Simulation summary

formula	case	method	remark	298 K enthalpy referenced to the isolated reactants [kJ mol⁻¹]
product complex of the gas-phase reaction MoH2Cp2 + Si(OSiH3)3 → MoHCp2 + SiH(OSiH3)3	doublet; second reactant: a molecular model of an E′ centre, which is a threefold Si with an unpaired electron; surface modeled: silica	r2SCAN-D4//ωB97X-D3(BJ)	not checked against measurements	-132.1
reactant complex of the gas-phase reaction Hf(CH3O)3Cp + Si(OH)(NH2)3 → Hf(OSi(NH2)3)(CH3O)2Cp + CH3OH	singlet; second reactant: a molecular model of a silanol on nitride; surface modeled: silicon nitride	PBE0-D3(BJ)//ωB97X-D3(BJ)	not checked against measurements	-54.8